Calculated properties

formula  symmetry  system  method  remark  result
isolated Sb atom adsorbed at the B-type ledge of Ir(111) (triangular microfacet geometry)  -  -  RPBE  -  E(step foot) − E(terrace) -0.465 eV
oxidation of the Si–H bond in the silicon cluster model Si(SiH3)(OH)2–H by ClO⁻ in aqueous solution  -  3 further explicit waters, etchant at 1 mol/L, multistep oxidation  ωB97M-V/C-PCM//B3LYP-D4  this method missed its lab check  ΔG(separated reactants → reactant complex) at 25 °C 7.7 kJ mol⁻¹; Gibbs energy of activation Δ‡G for TS1 measured from the isolated reactants (formation of the Si-O bond, 25 °C) 28.2 kJ mol⁻¹; free energy of the adduct intermediate relative to the isolated reactants at 25 °C 21.7 kJ mol⁻¹; G(TS2) − G(separated reactants), H–O forming, Si–H breaking, O–Cl breaking, 25 °C 61.3 kJ mol⁻¹; ΔG_PC relative to isolated reactants (T = 25 °C) -431.9 kJ mol⁻¹
loss of one H atom from adsorbed SiH(CH3)3 to the Mo(110) surface, leaving Si(CH3)3* and H*, at a N(CH3)2 precoverage of 4.5 per nm²  -  1.12 nm² cell  r2SCAN+rVV10//rev-vdW-DF2  the same calculation in rev-vdW-DF2 missed its lab check on clean surfaces' barriers; the layer rearranges into a higher form than its reference, and a lower one may exist  transition-state energy relative to the adsorbed reactant 1.17 eV; transition-state energy referenced to the vapour-phase reactant 0.80 eV
indium zinc oxide (amorphous, 1 In per 5 Zn)  -  O atom (bonded to 2 In and 2 Zn; 3.16 Å from the defect) at interstitial H (charge -1; as H on metal; nearest metals Zn at 1.7 Å, Zn at 1.7 Å, Zn at 2.9 Å, Zn at 3.1 Å and Zn at 3.2 Å)  LAK on r2SCAN geometries  such values missed their lab check; a learned potential made the glass; usually not the lowest form at this charge; the sign means little, as η is near 1  C_Q(¹⁷O) 2.49 MHz
(101) surface of α-cristobalite SiO2 with a single-silanol density of 4.9 nm⁻²  -  surface O atom (bonded to H and Si, and to Ga of the adsorbate; donating an H bond to O; 0.1 Å below the adsorbate-free surface's top heavy atom) beside the adsorbed product of the step O-GaCl2* + Sb(SiMe3)3 → O-GaCl(Sb(SiMe3)2)* + SiMe3Cl (earlier: GaCl3 monomer binds at O-H and loses Cl as HCl), coverage 0.61 per nm²  PBEsol ΔSCF on r2SCAN+rVV10 geometries  its lab check passed, but had no case like this; the product may have lower forms; less sure, as electrons probably drifted into a level that the hole pulls down  E_B(O 1s) (adsorbate-free surface E_vac = 0, calibrated to one experimental line) 539.09 eV; O 1s core-level shift with respect to the substrate line 1.15 eV
the second transition state in the aqueous cleavage of the Ge-O bond of GeF3-OSi(OH)3 (a cluster model of a silicate of Ge) by HF with H3O⁺  -  3 further explicit waters, etchant at 1 mol/L, its parts already together, associative path; at this point: Ge-O forms  ωB97M-V/SMD//B3LYP-D4  -  Ge–O(leaving group) Wiberg bond index 0.69; q_IAO(central Ge) 1.92 e; q_IAO(leaving O) -0.98 e; WBI(Ge–O, forming) 0.05
alpha-Al2O3  -  complex formed by magnesium incorporated on the aluminum sublattice and germanium incorporated on the aluminum sublattice (MgAl–GeAl), charge +1, spin 1/2, about C1 symmetry, nucleus: O with 4 Al at 1.84 to 2.06 Å, 2.73 Å from the atom with the most spin  hybrid DFT (HSE06)  HSE06, which gave the structure, may spread the hole too far  PAW-sphere p spin population of the atom 0.039 electrons
cubic RuSi  Pm-3m  zinc incorporated on the silicon sublattice (ZnSi), rich limits set by the pure elements or spontaneous vacancies, ignoring other compounds  DFT (r2SCAN)  not checked against measurements; may not be converged with the cell's size  solution energy of Zn under Ru-rich conditions, relative to bulk Zn -0.21 eV; solution energy of Zn under Si-rich conditions, relative to bulk Zn 0.06 eV
pristine Ta(110) surface  -  reaction MoCl4* → MoCl3* + Cl* (further dissociation; following MoCl5 → MoCl4* + Cl*; the grafted Mo is bonded to four Ta of the surface), 1.23 nm² cell  RPBE//r2SCAN+rVV10  not checked against measurements; other bonds change too; the starting surface has a lower form  energy of reaction -0.40 eV
ferroelectric Pca2_1 Hf0.5Zr0.5O2(001) film sandwiched between Ti-terminated TiN(111) electrodes under short-circuit conditions  -  8 cation planes thick, ordered alloy, rock-salt TiN strained to fit the film, abrupt single-domain model, polarization counted from cubic fluorite, with Nb in place of all the outermost cations and 1/2 O added for each outermost cation at its top interface, at the top electrode  r2SCAN+rVV10  this method missed its lab check; includes any change in the interface's bonding  ferroelectric modulation of the electron barrier height (polarisation away from minus towards the electrode) 0.30 eV; λ_eff 0.027 Å
adsorbed N2H4 on a hydroxylated monoclinic HfO2(-111) slab with 2.3 terminal OH, 2.3 bridging OH and 2.3 H2O per square nanometre  -  coverage 0.76 per nm², intact  ωB97M-V//r2SCAN+rVV10  not checked against measurements  adsorption energy E_ads (negative = exothermic) -1.49 eV
polar orthorhombic (Pca21) Hf0.5Zr0.5O2 with Ce on 12.5% of the cation sites  -  clamped to the polar phase's (111) plane at 0% biaxial strain, in its own lowest orientation, one quasi-random Hf14Zr14Ce4O64 cell  DFT (r2SCAN)  not checked against measurements  total energy relative to the ferroelectric orthorhombic (Pca2_1) film 0.0 meV per formula unit
amorphous In2O3  -  O atom (bonded to 4 In; 3.71 Å from the defect) at an O vacancy holding one H (charge -1; as H on metal; the missing O was bonded to 3 In; nearest metals In at 1.7 Å, In at 1.9 Å, In at 2.2 Å, In at 3.3 Å and In at 3.7 Å)  DFT (r2SCAN)  such values missed their lab check; a learned potential made the glass; the structure isn't a minimum in HSE06; it may ionize in a larger cell; metals trap two of the electrons, and in HSE06 such forms are almost never as stable as charge +1  C_Q(¹⁷O) 2.59 MHz; EFG asymmetry parameter η 0.28
cubic C  Fd-3m  complex formed by nitrogen at a substitutional site and nitrogen at a substitutional site (NC–NC), charge +1, spin 1/2, about D3d symmetry, nucleus: C with 4 C at 1.53 to 1.54 Å, 3.74 Å from the atom with the most spin, mean of 6 alike  hybrid DFT (HSE06)  -  carbon-13 contact hyperfine coupling 4.04 MHz; ¹³C anisotropic hyperfine parameter b (A∥ = a + 2b) 0.68 MHz; Voronoi spin population of the atom 0.004 electrons; l = 0 projected spin population in the atom's PAW sphere 0.001 electrons; PAW-sphere p spin population of the atom 0.002 electrons
cubic Zn4SeS3  P-43m  carbon incorporated on the selenium sublattice (CSe), an ordered alloy  hybrid DFT (HSE06)  -  emission bandwidth at 300 K for hole capture by a center of charge -2 0.43 eV
bare Ru(0001) surface  -  C atom (in C14H18Ru; bonded to 3 C and Ru) of reacted Ru(EtCp)2 (rearranged), coverage 0.99 per nm²  r2SCAN on r2SCAN+rVV10 geometries  other products may be lower; a charge-transfer final state, so the main line may lie higher  C Bader charge (core-hole state, incl. hole charge) -1.21 e; number of electrons gained by the adsorbate on core-hole formation from Bader analysis, which overestimates the charge transfer 0.85
N vacancy with added H near the Al2O3/GaN(0001) interface  -  1.5 Å into the GaN from interface 1, the Ga face, (0001), of GaN against Al2O3  hybrid DFT (HSE06)  one site in one model; its depth differs with its charge  net spin magnetic moment in charge state -2 0.00 μ_B; shortest interatomic distance from the H atom to a bonded neighbour, Ga, charge state -2 1.793 Å; IAO partial charge on H (charge state -2) -0.21 e
SiO2 on 4H-SiC(0001) and (000-1)  -  O atom (bonded to 2 Si at 1.61 to 1.62 Å with an angle of 157°; 3.3 Å from the defect's centre; 2.2 Å into the amorphous SiO2 from the interface at the C face (000-1) of 4H-SiC) at a C dangling bond (backed by three Si) with added Cl (charge 0; 0.1 Å into the 4H-SiC from the interface at the C face (000-1) of 4H-SiC) in a stack  HSE06 ΔSCF  atoms' shifts narrowly missed their lab check; one small model of the interface  defect-induced shift in the O 1s binding energy of the same atom -0.27 eV
β-Ga2O3  -  complex formed by zinc incorporated on the gallium sublattice and aluminum incorporated on the gallium sublattice (ZnGa–AlGa), charge +1, spin 1, on the Ga site with 4 O at a mean 1.84 Å and the Ga site with 6 O at a mean 2.00 Å, about C1 symmetry, nucleus: Al with 6 O at 1.87 to 1.99 Å, part of the defect, 1.97 Å from the atom with the most spin  PBEsol on HSE06 geometries  the isotropic part lacks core polarization  isotropic component of the aluminum-27 hyperfine interaction -7.15 MHz; ²⁷Al dipolar hyperfine coupling b (A_∥ = a_iso + 2b) 0.35 MHz
monoclinic ZrO2  P21/c  Nb on Zr's site next to a vacancy of O, charge +1, on the O site with 3 Zr at 2.05 to 2.16 Å, atom: O with 1 Nb at 1.90 Å and 2 Zr at 2.15 to 2.28 Å, 1.9 Å from the defect  HSE06 ΔSCF on r2SCAN geometries  such values missed their lab check  O 1s core-level shift relative to the same site in the perfect crystal 0.73 eV; O 1s core-level binding energy shift relative to the average over O sites in the perfect crystal 0.48 eV
Ir in place of one Ti atom 0.2 Å below the Si/Ti-terminated Ti5Si3(0001) surface  -  -  rev-vdW-DF2  -  Ir height above the topmost atoms of the clean surface -0.46 Å; off-center displacement of Ir 0.30 Å; Ir–Si nearest-neighbour distance 2.44 Å; Ir–Ti nearest-neighbour distance 2.79 Å; partial charge on Ir from Bader analysis -1.53 e; maximum host-atom displacement 0.18 Å
dissociation of adsorbed SiH4 into adsorbed SiH3 and adsorbed H on the Si-terminated (011) surface of PtSi (b < a < c setting) precovered with 5.7 F per nm²  -  1.58 nm² cell  optB88-vdW//rev-vdW-DF2  the same calculation in rev-vdW-DF2 missed its lab check on clean surfaces' barriers; the surface itself rearranges; the layer rearranges into a lower form than its reference; it may split as it lands; the layer has a lower arrangement that the search missed; counts from the reactant's rearranged layer  transition-state energy relative to the adsorbed reactant 0.60 eV
Al(CH3)2Cl adsorbed on the mixed aluminum/scandium-terminated (111) face of Al3Sc already covered with 8.6 CH3 species per square nanometer  -  1.16 nm² cell  r2SCAN+rVV10//rev-vdW-DF2  the same calculation in rev-vdW-DF2 missed its lab check on clean surfaces; an adsorbed state may be short-lived; it binds differently on the clean surface  change in adsorption energy relative to the clean surface (positive = weaker binding) 0.81 eV
bare rutile TiO2(110)  -  ordered monolayer of the thiol C11H22S (R-SH → RS* + H*, R = undec-10-enyl, H* on a surface anion), 2.61 molecules per nm², 1 per cell  r2SCAN+rVV10 on rev-vdW-DF2 geometries  not checked against measurements; sensitive to the slab's thickness; protons moved, so the layer isn't quite the equation's product  reaction energy per molecule relative to the uncoated surface and gas-phase molecules (negative = favorable) -1.85 eV